We ran DFT-r2SCAN on SrMg11Cu [C2/m] and found that its quadrupole coupling size (Cu) is 4.18 MHz and its highest NQR line (Cu) is 2.15 MHz.
When tetragonal ScNi₂RhB [P4/mmm] is calculated with DFT-r2SCAN, the quadrupole coupling size (Ni) is 3.14 MHz, the highest NQR line (Ni) is 1.74 MHz, the field gradient Vzz (Rh) is -5.35 ×10²¹ V/m², the field gradient's asymmetry (Rh) is 0.00, the field gradient Vzz (B) is -0.06 ×10²¹ V/m² and the field gradient's asymmetry (B) is 0.00.
We ran r²SCAN+U on CsBaCoF6 [Imma] and found that its quadrupole coupling size (Ba) is 57.1 MHz, its highest NQR line (Ba) is 31.4 MHz, its field gradient Vzz (Co) is 19.3 ×10²¹ V/m², its field gradient's asymmetry (Co) is 0.72, its quadrupole coupling size (Co) is 196 MHz and its highest NQR line (Co) is 39.8 MHz.
We ran DFT-r2SCAN on rhombohedral ordered Sc₂ZnGa₀.₅Al₀.₅ [R-3m] and found that its quadrupole coupling size (Ga) is 0.346 MHz, its highest NQR line (Ga) is 0.173 MHz, its field gradient Vzz (Al) is -0.08 ×10²¹ V/m², its field gradient's asymmetry (Al) is 0.00, its quadrupole coupling size (Al) is 0.281 MHz and its highest NQR line (Al) is 0.084 MHz.
When orthorhombic ScGaAl [Pnma] is calculated with DFT-r2SCAN, the quadrupole coupling size (Ga) is 22.5 MHz, the highest NQR line (Ga) is 11.3 MHz, the field gradient Vzz (Al) is 1.13 ×10²¹ V/m², the field gradient's asymmetry (Al) is 0.55, the quadrupole coupling size (Al) is 4.00 MHz and the highest NQR line (Al) is 1.14 MHz.
When tetragonal TiPt₂Cu [I4/mmm] is calculated with DFT-r2SCAN, the quadrupole coupling size (Cu) is 16.5 MHz and the highest NQR line (Cu) is 8.23 MHz.
We ran DFT-r2SCAN on tetragonal KBC₄N₄ [I4₁/a] and found that its quadrupole coupling size (N) is 4.32 MHz and its highest NQR line (N) is 3.27 MHz.
We ran DFT-r2SCAN on orthorhombic ordered Ba₀.₅Ca₀.₅Pd₅ [Pmmm] and found that its quadrupole coupling size (Ca) is 2.66 MHz and its highest NQR line (Ca) is 0.570 MHz.
When monoclinic Sr₆As₂NS [P2₁/c] is calculated with r²SCAN+rVV10, the quadrupole coupling size (N) is 0.692 MHz, the highest NQR line (N) is 0.654 MHz, the field gradient Vzz (S) is -2.37 ×10²¹ V/m², the field gradient's asymmetry (S) is 0.85, the quadrupole coupling size (S) is 3.97 MHz and the highest NQR line (S) is 2.21 MHz.
We ran DFT-r2SCAN on tetragonal Sc₃Mg₂Ru [P4/mmm] and found that its quadrupole coupling size (Ru) is 48.6 MHz and its highest NQR line (Ru) is 14.6 MHz.
When orthorhombic CsErZnTe₃ [Cmcm] is calculated with r²SCAN+rVV10, the quadrupole coupling size (Zn) is 7.74 MHz and the highest NQR line (Zn) is 2.20 MHz.
We ran DFT-r2SCAN on Sc3RhZn3Ge2 [P-62m] and found that its quadrupole coupling size (Ge) is 33.7 MHz and its highest NQR line (Ge) is 5.62 MHz.